With r²SCAN, we obtain for rhombohedral La₆BiO₁₂ [R3̄, No. 148] a DOS-weighted average phonon frequency ω_av of 252 cm⁻¹, a Θ_D from the first moment of the phonon DOS of 483 K, a maximum phonon gap of 36 cm⁻¹, a zero-point energy of 46.8 meV/atom and a specific heat c_v at 298 K of 0.333 J/(g K).